{"compound": "low-density amorphous InGaZnO4 (4.75 g/cm³)", "system": "O atom (bonded to 2 In, 1 Ga and 1 Zn; 2.91 Å from the defect) at an O vacancy (charge +2; the missing O was bonded to 3 In and 1 Ga; nearest metals In at 2.4 Å, In at 2.6 Å, Ga at 2.7 Å, In at 3.0 Å and Zn at 3.6 Å)", "method": "LAK on r2SCAN geometries", "remark": "such values missed their lab check; a learned potential made the glass; the structure isn't a minimum in HSE06; includes a lasting rearrangement of the glass", "quadrupole coupling C_Q of ¹⁷O [MHz]": 1.18}